Calculated properties

Within LAK ΔSCF on r²SCAN geometries, a Ga atom (with a share of the trapped electrons; neighbours O at 1.87, 1.95 and 1.96 Å; nearest metal In at 2.66 Å; 1.62 Å from the defect) at an O vacancy with one H 2.3 Å away (charge -1; as H on metal; the missing O was bonded to 1 In, 1 Ga and 1 Zn; the metals nearest to the vacant site are Ga at 1.6 Å, In at 1.8 Å, Zn at 2.6 Å, Zn at 2.9 Å and Ga at 3.4 Å) in a-InGaZnO (In:Ga:Zn = 2:1:1) (remark: not checked against measurements; a learned potential made the glass; metals trap two of the electrons, and in HSE06 such forms are almost never as stable as charge +1; without the cell's charged background, about 0.2 eV higher per unit of positive charge) is found to have a ΔE_B(Ga 2p) with respect to the pristine-film Ga average of -0.46 eV. Within r²SCAN+rVV10, the reaction 1/2 H2(g) → H(surface) on initially bare GaAs(110), after adsorbing 5.9 H per nm² (1.35 nm² cell) (remark: this method missed its lab check on metals) is found to have a mean ΔE_rxn from zero up to this coverage of -0.15 eV and a coverage-averaged reaction energy, 4.4 nm⁻² → this coverage of -0.12 eV. interfacial diffusion of P along the N-terminated Ir(111)–TiN(111) coincidence boundary (matched at 16:13 surface cells, rotated by 13.9°, TiN strained by 0.8% and 0.8%) was studied in r2SCAN (remark: this method missed its lab check; an idealized interface), where its segregation energy relative to the most stable site in bulk Ir (negative = favourable) equals -2.65 eV. Within HSE06, an As substitutional on O in m-ZrO2 (on the O site with 3 Zr neighbours at a mean 2.09 Å, net spin 1 μB at charge 0 and 0 μB at charge -1) (remark: it has rearranged away from the named sites; one charge is never the lowest (negative U)) is found to have a (0/-1) acceptor level above the valence band of 3.38 eV and a (0/-1) acceptor level below the conduction band of 1.91 eV. Within rev-vdW-DF2, the conversion of surface-bound BH3 to surface-bound BH2 and one H adatom on Rh(111) with acac preadsorbed at an areal density of 1.9 nm⁻² (1.57 nm² cell, acac: acetylacetonate) (remark: not checked against measurements) is found to have a surface reaction energy ΔE, each adsorbate in its own cell of -0.10 eV. Within r²SCAN+rVV10 on rescaled rev-vdW-DF2 geometries, substitutional Zr at a lattice site 2.3 Å below the stepped Mo(321) surface (remark: the same calculation in rev-vdW-DF2 missed its lab check on pure metals; run without spin, though it may be magnetic) is found to have a formation energy of substitutional Zr on the Mo site (referenced to the elemental solids) of -0.14 eV and an energy change on moving the impurity to this site from an equivalent site 4.0 Å below the surface of 0.02 eV. Within LAK on r²SCAN geometries, a Ga atom (bonded to 5 O; 2.45 Å from the defect) at an O vacancy holding two H (charge +2; as one H on metal and a hydroxyl; the missing O was bonded to 2 Ga and 1 Zn; nearest metals Ga at 1.7 Å, Ga at 1.9 Å, Zn at 2.3 Å, Zn at 2.7 Å and Ga at 3.4 Å) in amorphous Ga-Zn oxide (Ga:Zn = 1:1) (remark: such values missed their lab check; a learned potential made the glass) is found to have a ⁷¹Ga quadrupolar coupling constant C_Q of -19.6 MHz. The band of the symmetric N-H stretch of weakly hydrogen-bonded NH2 bonded to Si (one mode per cell) at the reacting site after the step N-H* + RuCp2 → N-Ru(C5H5)* + CpH on NH2/NH-terminated β-Si3N4(0001) (6.0 NH2 nm⁻², 6.0 NH nm⁻²) (1.5 nm² cell) was studied in rev-vdW-DF2 (remark: such values missed their lab check in r2SCAN+rVV10; the product may have lower forms), where its harmonic vibrational wavenumber ν̃ equals 3337 cm⁻¹. Within ωB97X-D3(BJ), the reaction AlH(CH3)2 + CH3C(O)OH → AlH(CH3C(O)O)(CH3) + CH4 in the gas phase is found to have a r(Al–C) of the reacting bond in the first reactant of 1.95 Å, a Mayer bond order of the reacting Al-C bond in the first reactant of 1.06, a Hirshfeld charge of Al in the first reactant of 0.55 e, a r(H-O) for the reacting bond of reactant 2 of 0.97 Å and a second-reactant Mayer bond order for the H–O bond that undergoes reaction of 0.95. Mg_4 cluster adsorbed on Ta(110) (unreacted with the surface) was studied in RPBE (remark: the same calculation in r2SCAN+rVV10 missed its lab check; a larger cell may hold a lower, longer shape), where its energy difference between heaped or upright and flat-lying structures (former minus latter) equals 1.13 eV. Within LAK on r²SCAN geometries, an In atom (bonded to 5 O at 2.08 to 2.28 Å) in amorphous In-Ga-Zn oxide (In:Ga:Zn = 5:1:3) (defect-free, quenched sample 5) (remark: such values missed their lab check, which had only other elements; a learned potential made the glass; the sign means little, as η is near 1) is found to have a nuclear quadrupole interaction constant C_Q(¹¹⁵In) of -124 MHz. the gas-phase protolysis of the vanadium complex V(N(CH3)2)4 by HCOOH to give V(N(CH3)2)3(HCOO) + HN(CH3)2 was studied in ωB97M-V//ωB97X-D3(BJ) (remark: this method missed its lab check on transition metals' reaction enthalpies), where its ΔH_rxn at 298 K equals -66.3 kJ/mol, its free enthalpy of reaction Δ_rG at 100 °C and 1 bar equals -68.1 kJ/mol, its free enthalpy of reaction Δ_rG at 200 °C and 1 bar equals -69.2 kJ/mol, its free enthalpy of reaction Δ_rG at 300 °C and 1 bar equals -70.3 kJ/mol and its free enthalpy of reaction Δ_rG at 400 °C and 1 bar equals -71.5 kJ/mol. the exchange reaction NbH2F3(g) + AlH3(g) → NbH3F2(g) + AlH2F(g) was studied in transition-state theory with Eckart tunneling on r²SCAN-D4//ωB97X-D3(BJ) (remark: not checked against measurements; in ωB97M-V at 300 °C it's limited by collisions, so only an upper bound; overstated, as the saddle lies below the reactants), where its log₁₀[k_∞(100 °C)/(cm³ molec⁻¹ s⁻¹)] equals -9.4, its log₁₀[k_∞(200 °C)/(cm³ molec⁻¹ s⁻¹)] equals -9.3, its log₁₀[k_∞(300 °C)/(cm³ molec⁻¹ s⁻¹)] equals -9.3 and its log₁₀[k_∞(400 °C)/(cm³ molec⁻¹ s⁻¹)] equals -9.2. Within r²SCAN+rVV10 on rev-vdW-DF2 geometries, an ordered monolayer of the phosphonic acid C12H27O3P (R-PO(OH)2 → RPO3H* + ½ H2, R = dodecyl) on bare Ni(111) substrate (3.85 molecules per nm², 1 per cell) (remark: not checked against measurements; uncertain by about 0.2 μB) is found to have a spin moment of the ferromagnetic slab after coating minus that before of 0.2 μB per molecule. acetic acid adsorbed on Pt(111), with a quarter layer of O in fcc hollows (2×2) (coverage 0.94 per nm², intact) was studied in r²SCAN+rVV10 (remark: not checked against measurements; at best metastable, as a reacted form is lower in r2SCAN+rVV10), where its electronic adsorption energy ΔE_ads, exothermic negative equals -0.90 eV. Within DD-PBE0 on HSE06 geometries, N on O's site next to N on O's site in HfZrO4 (Pc) (polar orthorhombic phase, Hf and Zr in alternate (001) planes, charge +3, spin 1/2, on the O site with 2 Hf and 1 Zr at a mean 2.11 Å and the O site with 2 Hf and 2 Zr at a mean 2.19 Å, about C1 symmetry, nucleus: O with 1 Hf at 2.01 Å and 2 Zr at 2.05 to 2.13 Å, 2.89 Å from the atom with the most spin) is found to have a ¹⁷O Fermi contact term of -6.30 MHz, a ¹⁷O anisotropic hfi parameter (A∥ − a)/2 of -2.49 MHz and a Voronoi spin population of the atom of 0.014 electrons. An N atom (bonded to 2 C and Hf, and to Al of the surface; one of 2 alike) of intact adsorbed Hf(NEtMe)4 on adsorbate-free Al(111) (coverage 0.69 per nm²) was studied in r²SCAN ΔSCF on r²SCAN+rVV10 geometries (remark: not checked against measurements), where its core-level N 1s binding-energy shift (relative to N bonded to 2 C and Hf in gaseous Hf(NEtMe)4, after adding the adsorbate-free surface's work function) equals 0.02 eV, its initial-state part of the N 1s shift (relative to N bonded to 2 C and Hf in gaseous Hf(NEtMe)4, after adding the adsorbate-free surface's work function) equals 1.89 eV and its final-state (screening) part of the N 1s shift (relative to N bonded to 2 C and Hf in gaseous Hf(NEtMe)4, after adding the adsorbate-free surface's work function) equals -1.87 eV. A surface Ru atom (bonded to 2 H and 9 Ru, and to Si of the adsorbate; level with the adsorbate-free surface's top heavy atom) beside intact adsorbed SiH3 on (0001) surface of ruthenium with every fcc hollow occupied by one hydrogen atom (coverage 0.99 per nm²) was studied in PBEsol ΔSCF on r²SCAN+rVV10 geometries (remark: its lab check passed, but had no case like this; a bond of the surface opens), where its Ru 3d5/2 core-level binding energy relative to E_F (calibrated against one experimental peak) equals 279.70 eV and its XPS chemical shift of Ru 3d5/2 from the substrate component equals -0.29 eV. Within ωB97M-V/C-PCM//B3LYP-D4, the aqueous cleavage of the Si-Si bond of Si(SiH3)3-SiH3 (a cluster model of silicon) by water (helped by H3PO4) (3 further explicit waters, etchant at 1 mol/L, an alternative to the lowest path found, direct path with no adduct) (remark: this method missed its lab check) is found to have an activation free energy at 25 °C (largest rise from the reactants or any earlier minimum) of 194.0 kJ/mol. Si2H6/Ge(100)-(2×1) with OH and H on opposite ends of each dimer and every OH on the same side of the row (coverage 0.78 per nm², reacted: split into SiOH3 (with OH from the surface, on Ge) and SiH4 (unbound), 1 Si-H and 1 Si-Si bonds opened and 1 Si-H bond formed) was studied in ωB97M-V//r²SCAN+rVV10 (remark: not checked against measurements; other products may be lower), where its reactive adsorption energy from the gas (negative if exothermic) equals -1.58 eV. the reaction Co(tmeda)Cl2* → CoCl2* + tmeda* on Co/Si-terminated CoSi(100) precovered with 5.1 CH3 per nm² (1.56 nm² cell, tmeda: tetramethylethylenediamine) was studied in harmonic transition-state theory on RPBE//rev-vdW-DF2 (remark: no saddle was found on the path; may be too fast, as any rise to the separated fragments isn't counted; the reactant is unbound in this method, so this means little), where its log₁₀ of the forward rate constant k_f (s⁻¹) at 200 °C equals 13.0, its log₁₀ of the forward rate constant k_f (s⁻¹) at 300 °C equals 13.1 and its log₁₀ of the forward rate constant k_f (s⁻¹) at 400 °C equals 13.1. An O atom (bonded to 1 In and 2 Ga; 2.86 Å from the defect) at an O vacancy with one H 3.0 Å away (charge -1; as H on metal; the missing O was bonded to 1 In and 2 Zn; the metals nearest to the vacant site are In at 1.5 Å, Zn at 1.7 Å, Zn at 2.6 Å, Ga at 3.1 Å and Zn at 3.1 Å) in a-InGaZnO (In:Ga:Zn = 1:1:4) was studied in HSE06 on r²SCAN geometries (remark: such values missed their lab check; a learned potential made the glass; metals trap two of the electrons, and in HSE06 such forms are almost never as stable as charge +1), where its oxygen-17 quadrupolar coupling C_Q equals 5.00 MHz. Within r2SCAN, a Si dangling bond (backed by two Si and one O) with added F near the interface of HfSiO4 on Si(001) (0.6 Å into the Si from interface 2, the lower (001) face of Si against HfSiO4) (remark: one site in one model; the site was built around H, so may be tight; a lower structure may be missing; not checked against measurements) is found to have an energy released on trapping interstitial fluorine from 8.0 Å inside the silicon (positive if bound, Fermi energy at the silicon valence band top) of 2.86 eV, a binding energy E_B (reference: F interstitial 8.0 Å into the Si, E_F = (E_C + E_V)/2 in Si, positive means bound) of 3.33 eV and a binding energy E_b vs. F_i located 8.0 Å into the Si (E_F at the Si CBM, positive = bound) of 3.37 eV. Within ωB97M-V with measured sublimation enthalpies, the reaction Ir(hfac)(CO)2(g) + 9/2 H2(g) + 3/2 O2(g) → Ir(s) + CF3CHO(g) + CO2(g) + 3 CO(g) + CH4(g) + H2O(g) + 3 HF(g) (hfac: hexafluoroacetylacetonate) (remark: this method missed its lab check) is found to have a reaction enthalpy ΔH at T = 298 K of -7.66 eV.